First-principles data

orthorhombic Ga2Ag3Te5 in Imm2 was studied in r2SCAN meta-GGA, where its formation energy equals -0.26 eV atom⁻¹.
Within r2SCAN meta-GGA, CoRuAu in P3m1 (remark: the magnetic order is undecided) is found to have a net magnetic moment μ of 0.62 μB/atom.
W4AlC3 in P63/mmc was studied in r2SCAN meta-GGA, where its shear modulus μ equals 190 GPa and its Young's modulus (Y) equals 472 GPa.
Li2Al2SiAs4 in Pnma was studied in r2SCAN meta-GGA, where its B_0 equals 59 GPa.
Within r2SCAN meta-GGA, orthorhombic MnSmSi2(170) surface in Cmcm is found to have a surface energy per unit area of 1.35 J/m2.
Within r2SCAN+DMFT at 600 K with a fixed double counting, paramagnetic, MnAuS2 in P63/mmc (double counting: fixed, kelvin: 600) is found to have an energy gap from paramagnetic DMFT of 0.0 eV.
Within r2SCAN+rVV10, the (10-13) surface of KXe34Cl in P-6m2 is found to have a surface energy per unit area of 0.09 J/m2.
tetragonal InO in I4/mmm was studied in r2SCAN meta-GGA, where its volumetric mass density equals 5.97 g cm⁻³, its E_compound − E_competing phases equals -5 meV/atom and its E_coh per atom equals 4.17 eV atom⁻¹.